Computed values

## Ce2Y2O7 in Fd-3m
r²SCAN results
ρ: 5.93 g/cm^3
E$_{compound}$ − E$_{competing}$ phases: 173 meV atom⁻¹
cohesive energy E$_{c}$: 6.89 eV per atom

## Cu$_{3}$InTe$_{4}$ (copper indium telluride) in P-4m2
r²SCAN results
ρ: 6.16 g/cm^3
E$_{compound}$ − E$_{competing}$ phases: 35 meV atom⁻¹
cohesive energy E$_{c}$: 3.09 eV per atom
D(E$_{F}$): 0.46 per eV per atom

## GdYPt intermetallic in Pnma
r²SCAN results
ρ: 9.61 g/cm^3
E$_{compound}$ − E$_{competing}$ phases: 5 meV atom⁻¹
cohesive energy E$_{c}$: 5.57 eV per atom
D(E$_{F}$): 0.72 per eV per atom

## Ce$_{2}$FeO$_{5}$ (cerium iron oxide) in Pnma
r²SCAN results
ρ: 6.02 g/cm^3
E$_{compound}$ − E$_{competing}$ phases: 57 meV atom⁻¹
cohesive energy E$_{c}$: 6.44 eV per atom

## AlB2-type HfB2 in P6/mmm
r²SCAN results
ρ: 11.21 g/cm^3
cohesive energy E$_{c}$: 7.32 eV per atom
D(E$_{F}$): 0.088 per eV per atom
experiment: density 11.19 g/cm³, cohesive energy 7.24 eV per atom (hexagonal, atomization energy from thermochemical data at 298 K)

## pyrochlore Sc$_{2}$Ge$_{2}$O$_{7}$
r²SCAN+rVV10 results
ρ: 5.22 g/cm^3
E$_{compound}$ − E$_{competing}$ phases: -29 meV atom⁻¹
cohesive energy E$_{c}$: 6.14 eV per atom

## Ni$_{2}$Pt$_{3}$ intermetallic in P-1, NSP calculation
r²SCAN results
ρ: 17.30 g/cm^3
cohesive energy E$_{c}$: 5.29 eV per atom
D(E$_{F}$): 2.122 per eV per atom

## CsYZnSe$_{3}$ (cesium yttrium zinc selenide) in Cmcm
r²SCAN+rVV10 results
ρ: 4.90 g/cm^3
E$_{compound}$ − E$_{competing}$ phases: -27 meV atom⁻¹
cohesive energy E$_{c}$: 4.15 eV per atom
experiment: density 4.864 g/cm³ (orthorhombic, 153 K, calculated from lattice parameters, X-ray)

## tetragonal tungsten bronze Ba$_{3}$Nb$_{5}$O$_{15}$
r²SCAN+rVV10 results
ρ: 5.86 g/cm^3
E$_{compound}$ − E$_{competing}$ phases: 1 meV atom⁻¹
cohesive energy E$_{c}$: 6.80 eV per atom
D(E$_{F}$): 0.11 per eV per atom

## Ba$_{3}$GeO$_{5}$ in I4/mcm
r²SCAN results
ρ: 6.02 g/cm^3
E$_{compound}$ − E$_{competing}$ phases: -9 meV atom⁻¹
cohesive energy E$_{c}$: 5.42 eV per atom
experiment: Ba3GeO5 (tetragonal): density 5.79 g/cm³

## BiSc6Te3 in P21/m
r²SCAN results
ρ: 5.59 g/cm^3
E$_{compound}$ − E$_{competing}$ phases: 132 meV atom⁻¹
cohesive energy E$_{c}$: 4.21 eV per atom
D(E$_{F}$): 0.54 per eV per atom

## rock-salt RbBr in Fm-3m
r²SCAN results
ρ: 3.31 g/cm^3
cohesive energy E$_{c}$: 3.03 eV per atom
experiment: density 3.35 g/cm³ (face-centred cubic), cohesive energy 3.05 eV per atom

## Cd2ZnS3 in Imm2
r²SCAN+rVV10 results
ρ: 4.66 g/cm^3
E$_{compound}$ − E$_{competing}$ phases: 11 meV atom⁻¹
cohesive energy E$_{c}$: 3.10 eV per atom

## Tl$_{3}$Mg$_{2}$F$_{7}$ (thallium magnesium fluoride) in I4/mmm
r²SCAN results
ρ: 7.24 g/cm^3
E$_{compound}$ − E$_{competing}$ phases: 0 meV atom⁻¹
cohesive energy E$_{c}$: 4.19 eV per atom

## Li$_{2}$GeTe$_{3}$ in C2/m
r²SCAN+rVV10 results
ρ: 5.29 g/cm^3
E$_{compound}$ − E$_{competing}$ phases: 140 meV atom⁻¹
cohesive energy E$_{c}$: 2.94 eV per atom
D(E$_{F}$): 0.54 per eV per atom

## AgCd2GaS4 in Pmn21
r²SCAN+rVV10 results
ρ: 4.76 g/cm^3
E$_{compound}$ − E$_{competing}$ phases: 0 meV atom⁻¹
cohesive energy E$_{c}$: 3.35 eV per atom
experiment: density 4.7557 g/cm³ (orthorhombic, X-ray density)

## Ag$_{5}$In$_{2}$ intermetallic in Cccm
r²SCAN results
ρ: 9.52 g/cm^3
E$_{compound}$ − E$_{competing}$ phases: 22 meV atom⁻¹
cohesive energy E$_{c}$: 2.77 eV per atom
D(E$_{F}$): 0.31 per eV per atom

## CdGaSbSe in R3m
r²SCAN+rVV10 results
ρ: 5.59 g/cm^3
E$_{compound}$ − E$_{competing}$ phases: 13 meV atom⁻¹
cohesive energy E$_{c}$: 2.92 eV per atom

## PdAlSn intermetallic in F-43m
r²SCAN results
ρ: 7.16 g/cm^3
E$_{compound}$ − E$_{competing}$ phases: 132 meV atom⁻¹
cohesive energy E$_{c}$: 4.12 eV per atom
D(E$_{F}$): 0.31 per eV per atom

## Sn$_{2}$Te$_{3}$ (tin telluride) in Pnma
r²SCAN results
ρ: 6.01 g/cm^3
E$_{compound}$ − E$_{competing}$ phases: 38 meV atom⁻¹
cohesive energy E$_{c}$: 2.85 eV per atom

## TaPd6Cu5 in Cmmm
r²SCAN results
ρ: 11.47 g/cm^3
E$_{compound}$ − E$_{competing}$ phases: 4 meV atom⁻¹
cohesive energy E$_{c}$: 4.58 eV per atom
D(E$_{F}$): 0.29 per eV per atom

## ZrNbC2 in R-3m
r²SCAN+rVV10 results
ρ: 7.19 g/cm^3
E$_{compound}$ − E$_{competing}$ phases: -10 meV atom⁻¹
cohesive energy E$_{c}$: 7.92 eV per atom
D(E$_{F}$): 0.31 per eV per atom

## Cs$_{3}$As$_{2}$Cl$_{9}$ in P-3m1
r²SCAN+rVV10 results
ρ: 3.49 g/cm^3
E$_{compound}$ − E$_{competing}$ phases: -53 meV atom⁻¹
cohesive energy E$_{c}$: 3.05 eV per atom

## Cs24Pr8BiSb15O48 in P3m1
r²SCAN results
ρ: 5.26 g/cm^3
E$_{compound}$ − E$_{competing}$ phases: -1 meV atom⁻¹